| Formula | Space group | System | Functional | Remark | γ_surf [J/m²] |
|---|---|---|---|---|---|
| calcium palladium germanide (Ca₂Pd₁₂Ge₇) | P6̄, no. 174 | (0001) facet | DFT (r2SCAN) | - | 1.3 |
| MgTiGa2 | P4/mmm | (102) surface | DFT (r2SCAN) | - | 1.1 |
| stillwellite-type BaBAsO₅ | - | (101̄0) facet | r2SCAN+rVV10 | - | 0.7 |
| stannite Cu₂HgGeTe₄ | I4̄2m, no. 121 | (102) facet | DFT (r2SCAN) | - | 0.3 |
| La₁₂Ag₃CuGe₄S₂₈ | P3, no. 143 | (101̄1) facet | DFT (r2SCAN) | perhaps lowered by a distortion | 0.7 |
| Pr3InO | Pm-3m | (110) surface | DFT (r2SCAN) | - | 1.2 |
| FeAs₃O₉ | Cc, no. 9 | (111) facet | r2SCAN+U | may be polar | 0.7 |
| lithium lanthanum manganese oxide (LiLa₃MnO₇) | P2₁/m, no. 11 | (011) facet | r2SCAN+U | - | 1.0 |
| Pd₄Au₃Ga intermetallic | I4/mmm, no. 139 | (100) facet | DFT (r2SCAN) | - | 1.3 |
| cubic antiperovskite Sr₃AsN | - | (110) facet | DFT (r2SCAN) | - | 0.6 |
| cesium lanthanum praseodymium oxide (Cs₂₄LaPr₇O₂₄) | Cm, no. 8 | (110) facet | DFT (r2SCAN) | - | 0.2 |
| lanthanum molybdenum nitride (La₂MoN₃) | Immm, no. 71 | (110) facet | DFT (r2SCAN) | - | 1.1 |
| osmium molybdenum nitride (OsMo₁₇N₃₆) | Cm, no. 8 | (001) facet | DFT (r2SCAN) | may be polar | 1.6 |
| lanthanum titanium nitride (LaTiN₂) | Pmmn, no. 59 | (103) facet | DFT (r2SCAN) | - | 1.4 |
| mercury tin selenide (Hg₂SnSe₄) | I4̄, no. 82 | (110) facet | r2SCAN+rVV10 | - | 0.5 |
| bismuth silicon oxide | I23, no. 197 | (110) facet | DFT (r2SCAN) | - | 0.6 |
| scandium carbide (Sc₅C) | C2/m, no. 12 | (302̄) facet | DFT (r2SCAN) | - | 1.3 |
| manganese niobium oxide (Mn₃Nb₆O₁₁) | P3̄m1, no. 164 | (011̄1) facet | DFT (r2SCAN) | may be polar | 1.5 |
| silver magnesium indium sulfide (AgMg₂InS₄) | Cm, no. 8 | (100) facet | DFT (r2SCAN) | may be polar | 0.6 |
| holmium magnesium germanide (HoMgGe) | P6̄2m, no. 189 | (101̄0) facet | DFT (r2SCAN) | - | 1.1 |
| Sr3Ag2Sn3 | Cmcm | (001) surface | r2SCAN+rVV10 | - | 0.8 |
| Sr2Pd4Zn5 | Fmmm | (131) surface | DFT (r2SCAN) | - | 0.9 |
| La₂Ni₄GeP₃ | P4mm, no. 99 | (102) facet, nonmagnetic calculation | DFT (r2SCAN) | - | 1.1 |
| palladium phosphide (Pd₆P) | P2₁/c, no. 14 | (021) facet | DFT (r2SCAN) | - | 1.5 |